First-principles data

formula & space group & case & functional & remark & work function [eV] \\
\hline
RuMoGe & - & (11-20)-oriented film, thickness ≈ 8 Å, indices referred to the ordered cell & r²SCAN & - & 4.7 \\
AsTe2 & P-3m1 & (0001) surface, 10.9 Å film & HISS & - & 5.5 \\
rhombohedral V2CS & R-3m & (11-20) surface plane, film thickness 4.6 Å & LDA & - & 4.2 \\
hexagonal GaRuHf & P-62m & (10-10) surface plane, film thickness 18.2 Å & AM05 & - & 4.0 \\
Pd2Au2Al & I4/mmm & (101) surface, 8.6 Å film & optB88-vdW & - & 4.9 \\
Pd2NiAu & R-3m & (10-10) surface, 7.9 Å film & GGA-PBEsol & - & 5.1 \\
rhombohedral MnAgSe2 & R3m & (11-20) surface plane, film thickness 7.3 Å & LDA & not the ground state & 5.1 \\
trigonal Ca4Sr2Ba & P3m1 & (11-20) surface plane, film thickness 6.0 Å & HSE & - & 2.6 \\
tetragonal Pd7LaAs2 & I4/mmm & (100) surface plane, film thickness 4.1 Å & r²SCAN & - & 3.9 \\
cubic ZnAuGe & F-43m & (110) surface plane, film thickness 8.6 Å & optPBE-vdW & - & 4.7 \\
B1 neptunium monotelluride & - & (110) surface plane, film thickness 10.8 Å & LDA & - & 3.3 \\
InSn3 & - & (0001) film, about 11 Å thick, with Pb for the outermost In & HSE12s+SOC & doubtful: this k-mesh is coarse for a metal & 4.1 \\